DFT results

## tetragonal NaScBa2O4 (space group P4/mmm)
r2SCAN+D3(BJ)-ATM results
min. optical phonon freq. at Γ (imag. as negative): 73.26 cm-1